Within GAM, Mn$_2$Pd$_5$Cu [I4/mmm] is found to have a volume of 16 A^3/atom. Within SG4, Au$_3$CuSn$_3$ [R$\bar{3}$] is found to have a heat of formation of -0.1 eV/atom. Co$_3$PtSe$_4$S$_4$ [C2/m] was studied in DFT (LDA), where its N(E) within ~0.4 eV of E$_F$ equals 0.653 states/eV per atom. Within hybrid DFT (HSE06), Cu2InGaS4 [I-42m] (at 3 GPa) is found to have a lattice parameter a of 5.381 Å, a lattice constant c of 10.74 Å, a crystal density of 4.699 g cm⁻³, an average nearest-neighbor distance of 2.303 Å, a shortest Cu nearest-neighbour distance of 2.295 Å and a longest Cu bond length in the first coordination shell of 2.295 Å. Within DFT (r2SCAN), Ga$_7$AlTeSe$_7$ [P3m1] (remark: doubtful: it includes the strain energy of another functional's geometry) is found to have a heat of formation of -0.7 eV/atom. WZrSe$_4$ [Cmm2] was studied in rev-vdW-DF2, where its volume equals 23 A^3/atom. Within hybrid DFT (HSE06), Ba$_4$PtOI$_2$ [P2/m] is found to have a calculated E$_{gap}$ of 0.0 eV. Within hybrid DFT (HSE06), Cs$_2$SCl$_4$Br$_2$ [I4/mmm] is found to have a heat of formation of -1.0 eV/atom. CoIr$_2$Pd$_2$ [I4/mmm] was studied in optPBE-vdW, where its volume equals 14 A^3/atom. NbCrPt$_{14}$ [P$\bar{1}$] was studied in DFT (r2SCAN), where its volume equals 15 A^3/atom. Within rev-vdW-DF2, TaPtS$_4$ [P2/m] is found to have a N(E) within ~0.2 eV of E$_F$ of 0.557 states/eV per atom. Pt$_4$NiCuGa$_2$ [P4/mmm] was studied in hybrid DFT (HSE06) (remark: without LO-TO splitting), where its maximum zone-center phonon frequency (no LO-TO splitting) equals 232 cm⁻¹. Within optPBE-vdW, Cd$_3$S$_2$Te [P$\bar{3}$m1] is found to have a volume of 24 A^3/atom. Within DFT (r2SCAN), Ca$_2$FeBiO$_6$ [C2/m] (remark: not the ground state) is found to have a lattice parameter a of 9.651 Å, a unit-cell parameter b of 5.626 Å, a lattice constant c of 5.623 Å, a crystal density of 5.833 g cm⁻³, an average nearest-neighbor distance of 2.081 Å and an interaxial angle β in the conventional cell of 124.7 degrees. Within TM, Ni$_5$Sn [R32] (non-spin-polarized) (remark: doubtful: it includes the strain energy of another functional's geometry) is found to have a relative energy E$_{rel}$ (FM-initialized state taken as zero) of 0.46 meV per Ni atom. Within DFT (PBEsol), NpNi$_2$Si$_2$ [I4/mmm] (remark: doubtful: the average over energy may be far from the value at the Fermi level itself, and can even change the other way) is found to have a N(E) within ~0.4 eV of E$_F$ of 1.658 states/eV per atom.